Simulation summary

We ran G0W0+BSE on CuBC$_4$N$_4$ (P$\bar{4}$3m, cubic) (-0.8% (001) biaxial strain) and found that its lowest direct exciton binding energy is 1.553 eV, its lowest bright exciton energy is 3.805 eV and its index of refraction at 589 nm (excitons included) is 1.911.

We ran HSE06+BSE on ScInPbCl$_6$ (scandium indium lead chloride) (P312, trigonal) and found that its lowest direct exciton binding energy is 0.864 eV, its lowest bright exciton energy is 3.533 eV and its index of refraction at 589 nm (excitons included) is 2.137.

When RbKGaF$_5$ (rubidium potassium gallium fluoride) (Pmmm, orthorhombic) is calculated with HSE06+BSE, the lowest direct exciton binding energy is 2.154 eV, the lowest bright exciton energy is 6.429 eV and the index of refraction at 589 nm (excitons included) is 1.458.

When LuSi$_2$TaO$_8$ (I$\bar{4}$, tetragonal) (cell parameters taken from LaSi$_2$TaO$_8$) is calculated with HSE06+BSE (remark: doubtful), the lowest direct exciton binding energy is 0.912 eV, the lowest bright exciton energy is 4.097 eV and the index of refraction at 589 nm (excitons included) is 2.166.

We ran HSE06+BSE on TeP$_2$O$_6$F$_2$ (P$\bar{3}$, trigonal) (-0.5% (0001) biaxial strain) and found that its lowest direct exciton binding energy is 0.977 eV, its lowest bright exciton energy is 4.204 eV and its index of refraction at 589 nm (excitons included) is 1.921.

We ran HSE06+BSE on RbLiSeO$_4$ (F$\bar{4}$3m, cubic) (cell parameters taken from CsLiSeO$_4$) and found that its lowest direct exciton binding energy is 2.606 eV, its lowest bright exciton energy is 4.888 eV and its index of refraction at 589 nm (excitons included) is 1.585.

We ran HSE06+BSE on PdF2-type MgF$_2$ and found that its lowest direct exciton binding energy is 1.474 eV, its lowest bright exciton energy is 7.964 eV and its index of refraction at 589 nm (excitons included) is 1.455. Experiment gives MgF2 (tetragonal, P42/mnm) a refractive index of 1.38 (anisotropic).

We ran HSE06+BSE on LaLuSi$_2$O$_7$ (C2, monoclinic) (remark: doubtful) and found that its lowest direct exciton binding energy is 0.823 eV and its index of refraction at 589 nm (excitons included) is 1.835.

When LaVO$_4$ (lanthanum vanadium oxide) (I4$_1$/a, tetragonal) is calculated with HSE06+BSE (remark: doubtful), the lowest direct exciton binding energy is 1.223 eV, the lowest bright exciton energy is 3.940 eV and the index of refraction at 589 nm (excitons included) is 2.256.

We ran HSE06+BSE on NaLiCdTiO$_4$ (I$\bar{4}$, tetragonal) (+3% (001) biaxial strain) and found that its lowest direct exciton binding energy is 0.779 eV, its lowest bright exciton energy is 4.460 eV and its index of refraction at 589 nm (excitons included) is 2.001.

When Li$_2$SnF$_6$ (lithium tin fluoride) (P$\bar{3}$1m, trigonal) is calculated with HSE06+BSE, the lowest direct exciton binding energy is 2.723 eV, the lowest bright exciton energy is 5.467 eV and the index of refraction at 589 nm (excitons included) is 1.511.

When NaInZrF$_6$ (sodium indium zirconium fluoride) (P312, trigonal) (cell parameters taken from NaInTiF$_6$) is calculated with G0W0+BSE, the lowest direct exciton binding energy is 1.390 eV, the lowest bright exciton energy is 5.994 eV and the index of refraction at 589 nm (excitons included) is 1.633.

We ran G0W0+BSE on Na$_2$LiSe$_3$ (sodium lithium selenide) (Cm, monoclinic) and found that its lowest direct exciton binding energy is 0.529 eV and its lowest bright exciton energy is 2.495 eV.

We ran HSE06+BSE on MgSnP$_2$O$_8$ (C2/m, monoclinic) (-1.5% (100) biaxial strain) and found that its lowest direct exciton binding energy is 0.673 eV and its index of refraction at 589 nm (excitons included) is 1.770.

When RbSnInF$_6$ (rubidium tin indium fluoride) (P1, triclinic) is calculated with HSE06+BSE, the lowest direct exciton binding energy is 1.452 eV, the lowest bright exciton energy is 3.760 eV and the index of refraction at 589 nm (excitons included) is 1.771.

When monoclinic InTaO$_4$ is calculated with HSE06+BSE, the lowest direct exciton binding energy is 0.538 eV, the lowest bright exciton energy is 5.040 eV and the index of refraction at 589 nm (excitons included) is 2.232.

We ran HSE06+BSE on InNbO$_4$ (indium niobium oxide) (C2/m, monoclinic) and found that its lowest direct exciton binding energy is 1.037 eV, its lowest bright exciton energy is 4.573 eV and its index of refraction at 589 nm (excitons included) is 2.157.

When thortveitite-type Lu$_2$Si$_2$O$_7$ (+3% (100) biaxial strain) is calculated with HSE06+BSE (remark: doubtful), the lowest direct exciton binding energy is 0.839 eV, the lowest bright exciton energy is 5.592 eV and the index of refraction at 589 nm (excitons included) is 1.842. Experimentally, Lu2Si2O7 (C2/m) has a refractive index of 1.74 (Ce-doped).

We ran HSE06+BSE on B-Ta$_2$O$_5$ (external pressure of 6 GPa) and found that its lowest direct exciton binding energy is 0.560 eV, its lowest bright exciton energy is 4.532 eV and its index of refraction at 589 nm (excitons included) is 2.421. In the lab, Ta2O5 (phase not stated) at ambient pressure shows a refractive index of 2.28 (at 400 nm).

When Cs$_2$P$_2$SO$_5$ (Imm2, orthorhombic) is calculated with HSE06+BSE, the lowest direct exciton binding energy is 2.949 eV and the lowest bright exciton energy is 4.241 eV.

We ran HSE06+BSE on RbZn$_2$BO$_3$Cl$_2$ (R32, rhombohedral) and found that its lowest direct exciton binding energy is 1.087 eV, its lowest bright exciton energy is 4.907 eV and its index of refraction at 589 nm (excitons included) is 1.674.

We ran HSE06+BSE on HfAs2O6F2 (P-3m1) (on the lattice of HfP2O6F2) and found that its lowest direct exciton binding energy is 1.340 eV, its lowest bright exciton energy is 5.322 eV and its index of refraction at 589 nm (excitons included) is 1.751.

We ran HSE06+BSE on isokite (CaMgPO$_4$F) and found that its lowest direct exciton binding energy is 1.034 eV and its index of refraction at 589 nm (excitons included) is 1.700. As measured, it has a refractive index of 1.594 (isokite, at 589 nm, monoclinic).

We ran HSE06+BSE on MgZrTiO5 (Cmc21) (at 2 GPa) and found that its lowest direct exciton binding energy is 0.999 eV, its lowest bright exciton energy is 4.105 eV and its index of refraction at 589 nm (excitons included) is 2.147.

We ran HSE06+BSE on ScAlTa$_2$O$_8$ (scandium aluminum tantalum oxide) (Imm2, orthorhombic) and found that its lowest direct exciton binding energy is 0.443 eV and its index of refraction at 589 nm (excitons included) is 2.264.

When HgMoO$_4$ (mercury molybdenum oxide) (C2/c, monoclinic) is calculated with HSE06+BSE, the lowest direct exciton binding energy is 0.778 eV, the lowest bright exciton energy is 3.540 eV and the index of refraction at 589 nm (excitons included) is 2.310.

When VSbO$_5$ (P4/nmm, tetragonal) is calculated with G0W0+BSE, the lowest direct exciton binding energy is 1.098 eV, the lowest bright exciton energy is 3.727 eV and the index of refraction at 589 nm (excitons included) is 2.104.

When β-KrF$_2$ (P4$_2$/mnm, tetragonal) (external pressure of 0.5 GPa) is calculated with HSE06+BSE, the lowest direct exciton binding energy is 4.230 eV.

We ran G0W0+BSE on fluorite-type BaF$_2$ (-0.8% (110) biaxial strain) and found that its lowest direct exciton binding energy is 1.248 eV, its lowest bright exciton energy is 8.695 eV and its index of refraction at 589 nm (excitons included) is 1.580. In experiments on unstrained BaF2 (Fm-3m), the refractive index is 1.5 (at 2500 nm).

When Rb$_2$H$_2$S (C2/c, monoclinic) is calculated with G0W0+BSE, the lowest direct exciton binding energy is 0.906 eV, the lowest bright exciton energy is 4.729 eV and the index of refraction at 589 nm (excitons included) is 1.902.

We ran HSE06+BSE on MgBe3O4 (Cm) and found that its lowest direct exciton binding energy is 0.660 eV, its lowest bright exciton energy is 6.836 eV and its index of refraction at 589 nm (excitons included) is 1.777.

When scheelite-type BaWO$_4$ is calculated with G0W0+BSE, the lowest direct exciton binding energy is 2.055 eV, the lowest bright exciton energy is 5.835 eV and the index of refraction at 589 nm (excitons included) is 1.845. Experiment gives it a refractive index of 1.84 (tetragonal, at 1064 nm).